Simulation summary

| Crystal | Space group | Case | Functional | Result |
|---|---|---|---|---|
| Sc6Ga2O | Fm-3m | - | DFT (r2SCAN) | magnetic moment 0.41 μB/atom |
| SnSiTe3 | P-31m | (10-13) surface | r2SCAN+rVV10 | surface energy 0.28 J/m2 |
| Li2SrSnTe4 | I-42m | - | r2SCAN+rVV10 | bulk modulus 28 GPa |
| ordered BeGe0.5Si0.5N2 | Pc | - | DFT (r2SCAN) | formation energy -1.08 eV/atom |
| niobium phosphide | I41md | (102) facet | DFT (r2SCAN) | surface energy 2.46 J/m2 |
| Cs2V4O9 | I-42d | - | DFT (r2SCAN) | magnetic moment 0.00 μB/atom |
| K2Cu5Te5 | Cmcm | - | DFT (r2SCAN) | volume 25.9 Å³/atom |
| ordered Hg0.25Zn0.75Te | Pmn21 | (210) facet | DFT (r2SCAN) | surface energy 0.23 J/m2 |